MgCdTe2 (P-4m2)
functional: PET-MAD-S 1.6 (machine-learned potential)
lowest optical phonon frequency at Γ (imaginary shown as negative): 42.38 cm^-1